Simulation summary

breaking of the Y-O bond by H3PO4(aq) in yttrium silicate modeled as the cluster Y(OH)2(H2O)-OSi(OH)3, 3 additional explicit H₂O, etchant at 1 mol L⁻¹, path starting with binding of the new group at the metal center
functional: ωB97M-V/C-PCM//B3LYP-D4
remark: this method missed its lab check; the change with temperature is unreliable; the metal has fewer neighbors than in many solids, so may react far more easily than its film; the metal may hold too few waters; ωB97M-V's barriers on metals are below measured ones; forms with a further bridge, which can be much lower, were left out
common logarithm of the transition-state theory (TST) rate per bond per second in 1 molar etchant at 80 °C: 6.8
common logarithm of the transition-state theory (TST) rate per bond per second in 1 molar etchant at 160 °C: 8.0